Compound, Space group, System, Method, Remark, Result
Ba2IrO4, I4/mmm, "Sc substitutional on Ir (Sc(Ir)), 1-in-5 replacement", PBEsol, -, substitution energy -8.24 eV
ZrAgZnSn, Pmmm, "Sc substitutional on Zr (Sc(Zr)), 1-in-8 replacement", PBEsol, -, density of electronic states g(E) within roughly 0.4 eV on either side of the Fermi level 0.367 states/eV per atom
Pd2In, C2/m, -, PBEsol, -, Debye temperature from elastic constants 291.4 K
Zr2NbCN2, I4/mmm, "(0 0 1) facet, slab thickness = 13.7 Å", r2SCAN+rVV10, -, density of electronic states g(E) within roughly 0.2 eV on either side of the Fermi level 0.301 states/eV per atom
Ta5Ru, Cmmm, "(0 1 0) facet, slab thickness = 20.5 Å", PBEsol, -, specific surface energy 2.91 J m⁻²
ZnSeF, C2, "(100) surface, 10.2 Å film", r2SCAN+D3(BJ)-ATM, -, ionization potential 5.87 eV
PdNi2Ge2, P1, "In substitutional on Pd (In(Pd)) (12-fold site), 1-in-6 replacement", WC, doubtful: it includes the strain energy of another functional's geometry, substitution energy 1.64 eV
Ba2Ga3Sn, Pmm2, "neutral antisite Sn on the Ga sublattice (Sn(Ga)) (next to 2 Ga and 1 Sn), 24-atom cell, μ_i = μ_i(pure element)", HSE06, doubtful: it includes the strain energy of another functional's geometry, formation enthalpy -0.08 eV